DFT results

At the HSE06 level, LiAg2CuSi2S6 in #7 shows a calculated Eg (direct) of 2.93 eV, a calculated band gap in the presence of spin-orbit coupling of 2.90 eV, a calculated density of 3.66 g/cm³ and an energy relative to the most stable decomposition products of 15 meV per atom.